Computed values

We ran r²SCAN+rVV10 on SiMe3F adsorbed on fluorinated α-Al2O3(0001), with 15.3 bridging F per nm² (coverage 0.73 per nm², intact) and found that its shortest nonbonded distance from adsorbate F to surface Al is 3.11 Å.